Computed values

optB88-vdW//rev-vdW-DF2 run on Ru(cyclo[CCHCHCHCHCH])(chd) adsorbed on Ru(0001) precovered with 1.3 C6H6 per nm², 1.59 nm² cell, chd: 1,3-cyclohexadiene (remark: the same calculation in rev-vdW-DF2 missed its lab check on clean surfaces) finished: formation energy (against Ru(s), CH4(g) and H2(g)) = 10.77 eV, change in adsorption energy from the clean surface (positive if weaker) = 0.56 eV
rev-vdW-DF2 run on Mo(cyclo[CCHCHCHCHCH])(CO)3 on Mo(110) (remark: this method missed its lab check) finished: formation energy (against Mo(s), CH4(g), H2O(g) and H2(g)) = 7.46 eV